First-principles data

crystal	space group	case	theory	remark	hole effective mass (harmonic mean over directions) [m₀]
C₄OS₅	Pc	at 8 GPa	r²SCAN+D3(BJ)	-	1.231
ZnTiGeO₅	C2/c	-	r2SCAN	doubtful	2.387
Al₂Ga₃N₃As₂	C2	-	HLE17	doubtful	1.888
Rb₂ZnSnTe₄	I4̄2m	-0.5% uniaxial strain along [001]	GLLB-SC	-	0.772
MgTa2O6	P42/mnm	-4.5% biaxial strain in the (001) plane, other dimensions held	SCAN+rVV10	-	1.682
Cs₂NiF₆	Fm3̄m	-	PBEsol	-	4.262
Rb₂SnClBr₅	I4mm	-	PBEsol	doubtful	1.040
SrAl2O4	P21	-1.5% biaxial strain in the (100) plane	PBEsol	doubtful	6.753